DFT results

* intermetallic Al$_3$Ti [I4/mmm], Ti_Al–Al_i complex, lowest such form found, D022 structure: RPBE + dilute-defect thermodynamics (remark: not checked against measurements) effective (Arrhenius) formation energy at 300 °C (stoichiometric crystal) 3.32 eV, effective (Arrhenius) formation energy at 300 °C (0.2 at.% excess Al) 4.24 eV, effective (Arrhenius) formation energy at 300 °C (0.2 at.% excess Ti) 2.40 eV
* Al3Ta [I4/mmm], Ta on Al's site paired with interstitial Al, lowest such form found, D022 structure: PBEsol + dilute-defect thermodynamics (remark: not checked against measurements) effective (Arrhenius) formation energy at 300 °C (stoichiometric crystal) 5.27 eV, effective (Arrhenius) formation energy at 300 °C (0.2 at.% excess Ta) 4.30 eV